DFT results

r2SCAN+rVV10 run on clean Cu(111), reaction AlMe2(OiPr) → AlMe2* + OiPr* (AlMe2(OiPr) = isopropoxodimethylaluminium), supercell area of 0.88 nm² finished: transition-state Bader charge of the reacting Cu atom = 0.04 e, transition-state Bader charge of the reacting Al atom = 2.09 e, transition-state Bader charge of the reacting O atom = -1.16 e